First-principles data

B2PAs (space group P-4m2, tetragonal), +0.75% biaxial strain in the (100) plane by DD-r²SCANH => calculated bandgap energy 1.80 eV
AlIn4P4Sb (space group Imm2, orthorhombic), +1.5% uniaxial strain along [010] by DFT-r2SCAN => minimum optical phonon frequency ω_min at the Γ point (imaginary modes negative) 39.79 cm-1
In2Sc2S (space group R-3m, rhombohedral) by r²SCAN+SOC => electronic density of states near the Fermi level (within about 0.2 eV) 0.614 states/eV per atom
HfCo5 (space group Cmmm) by PBEsol+DMFT => highest long-lived on-site d-electron moment in the paramagnetic (PM) phase 0.654 μ_B, maximum equal-time d-shell moment 1.568 μ_B, mass enhancement factor 1.995